GGA-PBE gives Ge2SbScTe5 [P3m1] (at 1 GPa) a calculated Eg (direct) of 0.353 eV.
r²SCAN gives PbCaSn2O6 (lead calcium tin oxide) [P4/mmm] a calculated Eg (direct) of 3.417 eV.
PET-OMat-S+D3(BJ) (machine-learned potential) predicts that bromide of Millon's base (Hg2NBr) [R3m] has a lowest q = 0 optical phonon frequency ν_opt (minus sign if imaginary) of 16.05 cm^-1.
MS2 predicts that BrCsI2Sn perovskite [P4/mmm] (+2% uniaxial strain along [100], other dimensions held) has a calculated band gap Eg of 0.15 eV. When unstrained BrCsI2Sn (phase not stated) is measured, the optical gap is 1.37 eV (Tauc plot).